According to PBE0-D3(BJ)/SMD//B3LYP-D4, the aqueous cleavage of the Si-N bond of Si(OH)3-N(CH3)SiH3 (a cluster model of SiCN) by HF2⁻ (3 further explicit waters, etchant at 1 mol/L, associative path) (remark: this method missed its lab check; ωB97M-V's Si-N barriers are far below those from measured etch rates) has a Gibbs free energy barrier at 25 °C (largest rise from the reactants or any preceding minimum) of 57.8 kJ/mol and a log10 of the reaction rate per bond in 1/s from the Eyring equation at 25 °C with 1 M etchant of 2.7.
At the ωB97M-V//ωB97X-D3(BJ) level, the gas-phase dissociation NbF5(NHMe2)⁺ (in loosely held pieces) → NbF5 + HNMe2⁺ (remark: not checked against measurements) shows a D(0 K) of 0.47 eV.
According to optB86b-vdW on r2SCAN geometries, Rh migration by the vacancy mechanism in TaC in Fm-3m (on C's site, paired with a vacancy of C) (remark: the same calculation in r2SCAN missed its lab check) has a diffusion activation energy at constant vacancy concentration of 2.91 eV.
According to RPBE on rescaled r2SCAN geometries, a freestanding 0.24-nm-thick (110)-oriented thin film of ScAl in Pm-3m (1 monolayer, 300 K, transport along [001]) (remark: not checked against measurements; the relaxation wasn't fully converged) has a ballistic conductance per unit width G/W of 4.10 G₀/nm, a ballistic conductance per unit cross-sectional area of 1.32 ×10¹⁵ S/m², a bulk-normalized ballistic conductance per area of 3.47, a (σ/τ)/(σ/τ)_bulk at equal constant τ of 3.44 and a relative contribution of the majority spin channel to the total ballistic conductance of 39 %.
According to GGA-PBEsol, the solute Co on the (0001) surface of Ru in P63/mmc (unreconstructed, with the B step (close-packed, with a triangular microfacet), on the vicinal (01-19) surface with terraces 10.5 Å wide on average, between A and B steps in turn, one Co per 8.1 Å of step, with Co as an adatom on the terrace, in an fcc hollow) has a height h above the ideal (unrelaxed) terrace of 1.66 Å and a closest Co-Ru contact of 2.34 Å.
According to LAK on r2SCAN geometries, an O atom (bonded to 1 In and 2 Ga at 1.86 to 2.16 Å) in a-InGaZnO4 model prepared by cooling at 3 K/ps (defect-free, melt-quenched sample 6) (remark: such values missed their lab check; a learned potential made the glass) has a ¹⁷O quadrupole coupling constant (C_Q) of 5.29 MHz.
At the PBEsol on HSE06 geometries level, Hf-site Lu in m-hafnium oxide (charge +1, spin 1, about C1 symmetry, nucleus: Lu with 7 O at 2.15 to 2.35 Å, part of the defect, 2.35 Å from the atom with the most spin) (remark: a lower, rearranged state exists; the isotropic part lacks core polarization) shows an isotropic ¹⁷⁵Lu hyperfine coupling a of -15.1 MHz and an anisotropic ¹⁷⁵Lu hyperfine constant b (A∥ = a + 2b) of 4.45 MHz.
According to PBEsol on HSE06 geometries, the complex formed by a vacant Al site and Al-site Y in wurtzite aluminum nitride (charge -2, spin 1/2, about Cs symmetry, nucleus: Al with 4 N at 1.86 to 1.92 Å, 1.86 Å from the atom with the most spin, mean of 2 alike) (remark: the isotropic part lacks core polarization) has an isotropic component of the aluminum-27 hyperfine interaction of -21.9 MHz and a ²⁷Al dipolar hyperfine coupling b (A∥ = a_iso + 2b) of 0.80 MHz.